Simulation summary

At the rev-vdW-DF2//r2SCAN+rVV10 level, MoCl5 adsorbed on a full inhibitor layer of ethanol (bound by EtOH + OH* → C2H5O* + H2O; 3.4 per nm²), less one molecule per cell, on amorphous WO3 with 4.1 OH/nm² (model of the native oxide on W) (simulation cell cross-section 1.46 nm²) (remark: not checked against measurements; one patch of a glass that a learned potential made) shows an energy change on adsorption of the intact molecule (negative if bound) of -0.86 eV. At the ωB97M-V//r2SCAN+rVV10 level, the reaction O-H* + Al(iBu)3 → O-Al(iBu)2* + isobutane (Al(iBu)3 = triisobutylaluminium) at a full inhibitor layer of (dimethylamino)trimethylsilane (bound by SiMe3(NMe2) + H* → SiC3H9* + C2H7N; 2.8 per nm²), less one molecule per cell, on amorphous SiO2 surface with an OH density of 4.1 nm⁻² (simulation cell cross-section 1.45 nm²) (remark: not checked against measurements; one patch of a glass that a learned potential made; the slab has a lower form) shows an apparent barrier (transition state vs. separated reactants) of -0.46 eV, an Ea from the adsorbed state of 0.77 eV, a ΔETS = ETS(with inhibitor) − ETS(without inhibitor), best site on each surface of 0.49 eV, an energy of the adsorbed products relative to the separated reactants of -3.03 eV and a reaction energy from the separated reactants to the separated products of -2.54 eV. At the rev-vdW-DF2//r2SCAN+rVV10 level, the reaction Ta(NtBu)(NMe2)3 → C10H26N4Ta* + H* (by C-H scission; Ta(NtBu)(NMe2)3 = (tert-butylimido)tris(dimethylamido)tantalum) at a full inhibitor layer of aniline (bound by aniline → C6H6N* + ½ H2; 2.6 per nm²) on bare molybdenum(110) (simulation cell cross-section 1.54 nm²) (remark: not checked against measurements; an unconfirmed saddle) shows an apparent barrier (transition state vs. separated reactants) of 1.04 eV, an Ea from the adsorbed state of 1.85 eV and a ΔETS = ETS(with inhibitor) − ETS(without inhibitor), best site on each surface of 4.01 eV. At the optB88-vdW//r2SCAN+rVV10 level, HfCl4 adsorbed on a full inhibitor layer of 1-hexyne (bound by BuCCH + OH* → C6H9* + H2O; 5.0 per nm²), less one molecule per cell, on amorphous HfO2 with 6.7 OH per nm² (1.19 nm² cell) (remark: not checked against measurements; it binds more strongly between the inhibitors; one patch of a glass that a learned potential made) shows an energy change on adsorption of the intact molecule (negative if bound) of -0.78 eV. According to transition-state theory on ωB97M-V//r2SCAN+rVV10, the reaction Ru(cymene)(chd·H)* + H2 → RuH(cymene)* + chd·H2 on β-Si3N4(0001) with 6.0 OH and 6.0 NH per nm², carrying the product of O-H* + Ru(cymene)(chd) → O-Ru(cymene)(chd·H)* (10 Pa gas pressure, 1.50 nm² cell) (remark: not checked against measurements; a lower path may exist; the saddle may be that of another motion; the slab has a lower form) has a log10 of the net rate per site in s⁻¹ at 150 °C, ignoring competing reactions of -2.2, a log10 of the net rate per site in s⁻¹ at 250 °C, ignoring competing reactions of -0.8, a log10 of the net rate per site in s⁻¹ at 350 °C, ignoring competing reactions of 0.1 and a log10 of the net rate per site in s⁻¹ at 450 °C, ignoring competing reactions of 0.8. According to transition-state theory on rev-vdW-DF2//r2SCAN+rVV10, the reaction [C6H9]* + RuO4 → [C6H9]O2RuO2* at a full inhibitor layer of 1-hexyne (bound by BuCCH → C6H9* + ½ H2; 6.3 per nm²), less one molecule per cell, on bare ruthenium(0001) (10 Pa gas pressure, 1.57 nm² cell) (remark: not checked against measurements; from a constrained structure, not a true saddle; the adsorbed precursor is ionized, so this holds only at about one per cell; the rate leaves out the wait in a deeper state, so may be far too fast; the top may be a constrained point on the way into the layer; with estimated vibrations) has a log10 of the net rate per site in s⁻¹ at 150 °C, ignoring competing reactions of 3.4, a log10 of the net rate per site in s⁻¹ at 250 °C, ignoring competing reactions of 2.9 and a log10 of the net rate per site in s⁻¹ at 350 °C, ignoring competing reactions of 1.7. At the r2SCAN+rVV10 level, the reaction Hf(OiPr)4 → C12H27HfO4* + H* (by C-H scission, on the surface's metal atoms; Hf(OiPr)4 = tetraisopropoxohafnium) on bare cubic TaN(100), distorted (simulation cell cross-section 1.54 nm²) (remark: a structure isn't fully relaxed; the ideal slab's distortion is peculiar to this cell) shows a Bader charge of the reacting Ta atom at the transition state of 1.86 e, a Bader charge of the reacting C atom at the transition state of -0.25 e and a Bader charge of the reacting H atom at the transition state of -0.17 e. According to transition-state theory on r2SCAN+rVV10, the reaction MoOF3* + H2 → MoHF3(OH)* on AlN(0001) (3 NH2 + 1 NH3 on every four surface Al atoms) with the surface product of N-H* + MoOF4 → N-MoOF3* + HF (10 Pa gas pressure, 1.00 nm² cell) (remark: not checked against measurements; the adsorbed and transition states count from slightly different forms of the surface; the polar slab has an unscreened field; the precursor's own reaction is doubtful; the reference surface relaxed to a lower form; with estimated vibrations) has a log10 of the first-order pre-exponential factor for reaction of the adsorbed species in s⁻¹ at 250 °C of 10.2 and a log10 k_fwd (k_fwd in s⁻¹, adsorbed reactant) at 250 °C of -6.9.